First-principles data

mBEEF gives the zirconium molybdenum carbide ZrMoC₂ (R3m) a DOS near E_F (about ±0.2 eV) of 0.058 states/eV per atom.
HSE predicts that the Pd-Au-Sn compound PdAuSn (F4̄3m) has a DOS near E_F (about ±0.2 eV) of 0.378 states/eV per atom and an avg. Fermi velocity v_F of 11.68 10⁵ m/s.
GGA-PBEsol predicts that the Ni-In-Sn compound Ni₃InSn₂ (P6/mmm) (remark: doubtful) has a DOS near E_F (about ±0.2 eV) of 0.360 states/eV per atom.
r²SCAN gives the Ti-Pd-Ni-Sn compound TiPdNiSn (F4̄3m) a DOS near E_F (about ±0.2 eV) of 0.605 states/eV per atom, an avg. Fermi velocity v_F of 3.526 10⁵ m/s, a free-carrier plasma energy averaged over all directions of 3.708 eV and a direction-averaged ρλ of 13.76 10⁻¹⁶ Ω m².
GGA-PBEsol gives Sr2MgAlIn2 (Cm) (+1.5% uniaxial strain along [010]) a DOS near E_F (about ±0.2 eV) of 0.428 states/eV per atom, a total energy per atom referenced to zero strain of 1.302 meV atom⁻¹ and an axial stress under uniaxial loading (tensile positive) of 0.956 GPa.
r²SCAN predicts that TaNi6Sn (P4/mmm) (+2% biaxial strain in the (110) plane, other dimensions held) has a DOS near E_F (about ±0.2 eV) of 0.586 states/eV per atom, a total energy per atom referenced to zero strain of 14.16 meV atom⁻¹ and a mean in-plane stress σ_∥ (positive = tensile) of 8.683 GPa.
GGA-PBEsol gives the Ba-Ni-In compound Ba₂Ni₂In (R3̄m) a DOS near E_F (about ±0.2 eV) of 0.967 states/eV per atom, a c11 of 64.11 GPa, a c12 of 32.13 GPa, a c13 of 3.56 GPa, a c33 of 21.58 GPa and a c44 of -5.15 GPa.
BLYP predicts that the Y-Cu-Ga-Al compound Y₃CuGa₂Al₃ (P6̄2m) has a DOS near E_F (about ±0.2 eV) of 0.456 states/eV per atom.
r²SCAN predicts that the Hf-Fe compound HfFe₅ (F4̄3m) (7.5 GPa) has a DOS near E_F (about ±0.2 eV) of 0.371 states/eV per atom, a spin polarisation in the vicinity of the Fermi level of -31.97 % and a maximum site-projected spin moment of 3.015 μB.
DFT-LDA gives Sr₂CoRuFe₂Si₄ (C222) a DOS near E_F (about ±0.2 eV) of 0.620 states/eV per atom.
SCAN gives the magnesium yttrium nitride MgY₃N (Pm3̄m) (biaxially strained by +3% in the (001) plane, cell otherwise fixed) (remark: doubtful: the average over energy may be far from the value at the Fermi level itself, and can even change the other way) a DOS near E_F (about ±0.2 eV) of 0.910 states/eV per atom.
GGA-PBEsol predicts that AlBAsSb (Pmm2) ((001) in-plane biaxial strain of +1%) has a DOS near E_F (about ±0.2 eV) of 0.069 states/eV per atom, a total energy per atom referenced to zero strain of 1.704 meV atom⁻¹ and a mean in-plane stress σ_∥ (positive = tensile) of 1.347 GPa.
LAK gives the barium palladium tin silicide BaPdSnSi₂ (I4mm) (lattice parameters set to BaPdGeSi₂ values) a DOS near E_F (about ±0.2 eV) of 0.326 states/eV per atom.
LDA (VWN) gives Zr₂Ti₂GeSi (P4mm) ((001) in-plane biaxial strain of +1%) a DOS near E_F (about ±0.2 eV) of 0.907 states/eV per atom.
GGA-PBEsol predicts that Ti2RuSi2 (Immm) has a DOS near E_F (about ±0.2 eV) of 0.655 states/eV per atom, a shear modulus (VRH average) of 96.44 GPa, an aggregate Young's modulus Y (VRH) of 246.5 GPa, a Voigt-Reuss-Hill Poisson ratio ν_VRH of 0.278, an isotropic aggregate V_P of 7.346 km s⁻¹ and a transverse elastic wave velocity in the polycrystal of 4.074 km s⁻¹.
GGA-PBEsol gives the iron nickel silicide FeNiSi₂ (P4/mmm) a DOS near E_F (about ±0.2 eV) of 0.595 states/eV per atom, an avg. Fermi velocity v_F of 3.539 10⁵ m/s, a spin polarisation in the vicinity of the Fermi level of -7.15 %, a shear modulus (VRH average) of 45.39 GPa, an aggregate Young's modulus Y (VRH) of 127.0 GPa and a c11 of 291.6 GPa.
rSCAN predicts that Co2SnSi2 (P-3m1) (on the lattice of Co2AlSi2) has a DOS near E_F (about ±0.2 eV) of 0.328 states/eV per atom.
HISS gives the Ca-Pd-Al compound CaPdAl₆ (P4/mmm) (biaxially strained by -2.4% in the (001) plane, cell otherwise fixed) a DOS near E_F (about ±0.2 eV) of 0.238 states/eV per atom, a total energy per atom referenced to zero strain of 13.52 meV atom⁻¹ and a mean in-plane stress σ_∥ (positive = tensile) of -4.736 GPa.
AM05 predicts that the Au-Cu compound AuCu₇ (Fm3̄m) has a DOS near E_F (about ±0.2 eV) of 0.304 states/eV per atom.
rMS-RPBEl gives the V-W-Mo compound V₆WMo (P4/mmm) a DOS near E_F (about ±0.2 eV) of 1.441 states/eV per atom.
HISS gives the tantalum germanide TaGe (Pnma) a DOS near E_F (about ±0.2 eV) of 0.497 states/eV per atom.
OFR2 predicts that L12 TiIr₃ (Pm3̄m) has a DOS near E_F (about ±0.2 eV) of 0.686 states/eV per atom and an avg. Fermi velocity v_F of 4.755 10⁵ m/s.
HISS predicts that AlPt2Ga (I4/mmm) has a DOS near E_F (about ±0.2 eV) of 0.269 states/eV per atom and an avg. Fermi velocity v_F of 12.43 10⁵ m/s.
r2SCAN+SOC predicts that the Nb-Mo compound NbMo₇ (Im3̄m) has a DOS near E_F (about ±0.2 eV) of 0.571 states/eV per atom.